DFT results

Compound, Symmetry, Case, Method, Remark, Result
an adlayer of HCOO on Ni(111), -, 0.85 nm² cell, rev-vdW-DF2, "not checked against measurements; a forced packing, past saturation", "average formation energy per adsorbate at a coverage of 10.6 nm⁻², relative to gas-phase H2O, CH4 and H2 1.94 eV"
the gas-phase reaction Al(N(CH3)2)2(dmap) → Al(CH3NCH2CH(CH3)O)(N(CH3)2)2 + CH3, -, dmap: 1-dimethylamino-2-propoxide, a collision-limit estimate on ωB97M-V//PBE0-D3(BJ) with Lindemann falloff, not checked against measurements, "log10(k_max / s⁻¹) at 300 °C in 100 Pa N2, with k_max an upper bound on the rate constant -10.3"
Al(N(CH3)2)2Cl on Al/Sc-terminated Al3Sc(111), -, -, rev-vdW-DF2, -, aluminum–chlorine bond length in the adsorbate 2.16 Å
Cu2S2Tl, I4/mmm, r²SCAN geometry, PBEsol + Boltzmann transport with a constant mean free path, the same calculation in r2SCAN missed its lab check; so anisotropic that a polycrystal's value can lie far from the mean, 1/(e·abs(mean R_H)) at 295 K 1.63 ×10²² cm⁻³; Hall mobility per nanometre of carrier mean free path (T = 295 K) 1.85 cm²/Vs
"bare α-quartz SiO2(0001), closed by siloxane bridges", -, "reaction MeOH → OMe* + H* (dissociative adsorption), 1.44 nm² cell", HSE06-D3(BJ)//r2SCAN+rVV10, not checked against measurements, "reactant adsorption energy (negative if bound) -0.23 eV; reaction energy (from the separated reactants to the product, at the best site found) 1.87 eV"
vacuum-separated Hf0.5Zr0.5O2 (001) slab containing 6 cation planes and constructed from the nonpolar orthorhombic structure (space group Pbcn), -, "hkl relative to a 5.0 Å × 5.7 Å × 5.2 Å cell, alternating Hf and Zr cation planes, each surface covered with 1 H2O per 28 Å² cell", one-shot HSE06 on r2SCAN+rVV10 orbitals and geometries, the same calculation in r2SCAN+rVV10 missed its lab check, "surface formation energy (mean of both faces, relative to the crystal and free H2O at 0 K) 0.66 J/m²; [E(slab + n H2O) − E(bare slab) − n E(H2O)]/n -1.623 eV"
bare Ru(0001) slab, -, "Cl atom (bonded to Hf) of intact adsorbed HfCl4, surface concentration Γ = 0.99 nm⁻²", r2SCAN ΔSCF on r2SCAN+rVV10 geometries, "its lab check passed, but had no case like this", "Cl 2p3/2 binding energy (referenced to the Fermi level, calibrated to one measured line) 198.26 eV"
gaseous GeH2(OH)2, -, name: dihydroxygermane, ωB97M-V//ωB97X-D3(BJ), not checked against measurements; the ion is at best metastable, electron affinity E(optimized neutral) − E(optimized anion) -0.60 eV; first VDE of the corresponding monoanion 1.05 eV
the reaction cyclo[CH(SiI3)CHCHCHCH]* → (Cp)* + SiI3* on Sc/Si-terminated ScSi(010) (axes c < a < b), -, -, harmonic transition-state theory on r2SCAN+rVV10//rev-vdW-DF2, "the same calculation in rev-vdW-DF2 missed its lab check on barriers; the program warned about an electronic state; it probably has a faster way to split; only an estimate, as no saddle converged; a reactant or product has no intact minimum", "log₁₀(k_−1/s⁻¹), reverse step, per site with θ = 1 for each reacting adsorbate, T = 300 °C -18.8"
β-N4Si3, -, La_Si center, r2SCAN with HSE06 band edges, a further charge may be stable; this method missed its lab check, most positive thermodynamically stable charge state 0.00 e; lowest value of q among the stable charge states -1 e
"H2S adsorption on GaN(10-10) bearing Ga–OH and N–H terminations, one per top atom", -, "intact molecule, surface coverage 1.01 nm^-2", ωB97M-V//r2SCAN+rVV10, not checked against measurements, adsorption energy E_ads (negative = exothermic) -0.39 eV
bond scission in adsorbed H2O2 to give 2 OH* on Rh(111), -, -, rev-vdW-DF2, not checked against measurements, "reaction energy E_rxn, non-interacting separate adsorbates -2.84 eV"
one absorbed water molecule (undissociated or split into a hydroxyl pair) in an amorphous oxide with cation ratio In:Ga:Zn = 1:3:2, -, "at a site beside a void where it rests at charge 0 as two hydroxyls, with O bonded to Zn at 2.03 Å, Zn at 2.07 Å, In at 2.17 Å, and O bonded to Zn at 1.98 Å, Ga at 2.03 Å, Fermi level at the conduction band minimum, against water vapour", r2SCAN, "a learned potential made the glass; not checked against measurements, and a related check on crystals missed; without dispersion; one site in one model; includes a lasting rearrangement of the glass", formation energy in charge state 0 -1.22 eV
amorphous In-Ga-Zn oxide (In:Ga:Zn = 5:1:3), -, "In atom (bonded to 6 O; 3.68 Å from the defect) at an O vacancy holding one H (charge +1; as H on metal; the missing O was bonded to 1 Ga and 2 Zn; nearest metals Ga at 1.8 Å, Zn at 2.0 Å, Zn at 2.3 Å, Zn at 2.9 Å and Zn at 3.2 Å)", LAK on r2SCAN geometries, "such values missed their lab check, which had only other elements; a learned potential made the glass", ¹¹⁵In quadrupolar coupling constant C_Q 273 MHz
pseudomorphic iridium on tungsten (100), -, 3 ML film, r2SCAN+rVV10, the slab's magnetism may be an artefact, "E_vac − E_F 5.07 eV; closest film–substrate contact to W, first film layer 2.58 Å; first-layer Bader charge per atom -0.69 e; surface-layer spin moment per atom, magnitude, from Hirshfeld analysis 0.72 μB; surface d-band center vs. E_F, top layer -2.14 eV"
near-interface N dangling bond back-bonded to three Ga for SiO2 on polar GaN faces, -, "d = 1.1 Å into GaN, interface 2: N-polar GaN(000-1)/SiO2", HSE06, one site in one model, "net spin moment, q = 0 1 μB; shortest bond length of the N atom, to Ga, charge state 0 1.907 Å; IAO charge of the N atom, charge state 0 -0.57 e; Hirshfeld spin on the main spin-bearing atom, N, q = 0 0.76 μB"
gaseous RuH2(CO)4, -, name: tetracarbonyldihydridoruthenium, ωB97M-V//ωB97X-D3(BJ), -, C 2p AO contribution to the excess-electron MO (optimized anion) 47 %; O 2p AO contribution to the excess-electron MO (optimized anion) 24 %; Ru 4d AO contribution to the excess-electron MO (optimized anion) 13 %; C 2s AO contribution to the excess-electron MO (optimized anion) 9 %; share of the attached electron's orbital in the relaxed anion not accounted for by the isolated atoms' occupied shells 5 %; RMS radius of the excess-electron orbital in the relaxed anion 1.9 Å
amorphous In-Zn oxide (In:Zn = 1:1), -, "In atom (bonded to 5 O; 3.10 Å from the defect) at interstitial H (charge +1; as a hydroxyl; nearest metals Zn at 2.5 Å, Zn at 2.5 Å, In at 2.8 Å, In at 2.9 Å and In at 3.1 Å)", LAK on r2SCAN geometries, "such values missed their lab check, which had only other elements; a learned potential made the glass", ¹¹⁵In quadrupolar coupling constant C_Q 240 MHz
amorphous In-Ga oxide (In:Ga = 3:1), -, "Ga atom (with a share of the trapped electrons; neighbours O at 1.87, 1.87 and 1.90 Å; nearest metal Ga at 2.58 Å; 1.6 Å from the defect) at an O vacancy (charge 0; the missing O was bonded to 1 In and 2 Ga; nearest metals Ga at 1.6 Å, Ga at 1.9 Å, In at 2.0 Å, Ga at 3.2 Å and In at 3.2 Å)", HSE06 on r2SCAN geometries, such values missed their lab check; a learned potential made the glass, ⁷¹Ga QCC (C_Q) -13.5 MHz; electric-field-gradient (EFG) asymmetry η 0.68
amorphous Ga2O3, -, "O atom (neighbours Ga at 1.87 Å (which has 4 O), Ga at 1.88 Å (4 O), Ga at 1.92 Å (4 O); 3.11 Å from the defect) at an O vacancy holding one H (charge +1; as H on metal; the missing O was bonded to 3 Ga; nearest metals Ga at 1.9 Å, Ga at 2.2 Å, Ga at 2.3 Å, Ga at 3.3 Å and Ga at 3.7 Å)", r2SCAN, "not checked against measurements; a learned potential made the glass; without the cell's charged background, about 0.2 eV higher per unit of positive charge; with the core hole its sign may differ", initial-state O 1s core-level shift (CLS) from the mean O binding energy in the defect-free film 0.82 eV; initial-state O 1s core-level binding energy shift relative to the same atom in the defect-free structure 0.63 eV
amorphous Al2O3 film surface with an areal OH density of 7.2/nm², -, "reaction O-H* + Mo(NMe2)4 → O-Mo(NMe2)3* + HNMe2 (Mo(NMe2)4 = tetrakis(dimethylamido)molybdenum), 1.11 nm² supercell", r2SCAN+rVV10, "this method missed its lab check on barriers; a lower path may exist; a lower, reacted state exists; a structure isn't fully relaxed; one patch of a glass that a learned potential made; the slab has a lower form", E_a from the adsorbed state 0.35 eV
amorphous InGaZnO_x (In/Ga/Zn molar ratio 3/1/1), -, "In atom (bonded to 5 O; 3.76 Å from the defect) at an O vacancy holding two H (charge 0; as two H on metals; the missing O was bonded to 3 In; nearest metals In at 2.0 Å, In at 2.2 Å, In at 2.5 Å, Zn at 2.6 Å and In at 3.6 Å)", r2SCAN, "such values missed their lab check, which had only other elements; a learned potential made the glass", ¹¹⁵In quadrupolar coupling constant C_Q 100 MHz; electric-field-gradient (EFG) asymmetry η 0.86
first transition state in the aqueous cleavage of the Si-Si bond of Si(SiH3)3-SiH3 (a cluster model of silicon) by OH⁻, -, "3 further explicit waters, etchant at 1 mol/L, direct path with no adduct; at this point: Si-O forms, Si-Si breaks and H transfer", B3LYP-D4/C-PCM, -, interatomic distance r(Si-Si) for the bond to the departing group 2.406 Å; magnitude of the unstable-mode frequency 120 1/cm; silicon–oxygen separation along the forming bond 2.308 Å; angle between the forming bond and the leaving-group bond 179 degrees
monoclinic HfO2(-111) hydroxylated to 2.3 bridged and 2.3 terminal OH groups/nm², -, "Mo atom (bonded to O and 4 Cl, and to O of the surface) of intact adsorbed MoOCl4, surface concentration Γ = 0.76 nm⁻²", r2SCAN+rVV10, "partly dissociated, with a bond stretched by over 18%; a bond of the surface opens", bond distance R(Mo–O) 1.67 Å; d_min(Mo–Cl) 2.30 Å; longest Mo–Cl bond length 2.77 Å; distance from adsorbate Mo to the bonded surface O atom 1.84 Å; height relative to the topmost heavy atom of the surface before adsorption 1.2 Å